amorphous SiO2 with 4.1×10¹⁴ OH/cm², HfI4 adsorbed, in-plane cell area 1.45 nm² by transition-state theory on r2SCAN+rVV10 (remark: not checked against measurements; one patch of a glass that a learned potential made; the reference surface relaxed to a lower form; the slab has a lower form) → Arrhenius activation energy for molecular desorption (250 °C) 1.27 eV, log10 of the prefactor of molecular desorption in s⁻¹ at 250 °C 18.6, log10 k_des (k_des in s⁻¹) for desorption of the intact molecule at 150 °C 3.4, log10 k_des (k_des in s⁻¹) for desorption of the intact molecule at 250 °C 6.3, log10 k_des (k_des in s⁻¹) for desorption of the intact molecule at 350 °C 8.3, log10 k_des (k_des in s⁻¹) for desorption of the intact molecule at 450 °C 9.7
a-InGaZnO4 model prepared by cooling at 270 K/ps, O atom (bonded to 1 Ga and 3 Zn; 3.77 Å from the defect) at an O vacancy holding one H (charge -1; as H on metal; the missing O was bonded to 2 In and 2 Ga; nearest metals Ga at 1.8 Å, Ga at 2.3 Å, In at 2.5 Å, Zn at 3.4 Å and In at 3.5 Å) by r²SCAN (remark: not checked against measurements; a learned potential made the glass; the structure isn't a minimum in HSE06; it may ionize in a larger cell; metals trap two of the electrons, and in HSE06 such forms are almost never as stable as charge +1; includes a lasting rearrangement of the glass; without the cell's charged background, about 0.2 eV higher per unit of positive charge; with the core hole its sign may differ) → initial-state chemical shift of the O 1s binding energy from its mean in the defect-free film 0.10 eV, initial-state ΔBE(O 1s) vs. the same atom without the defect -0.27 eV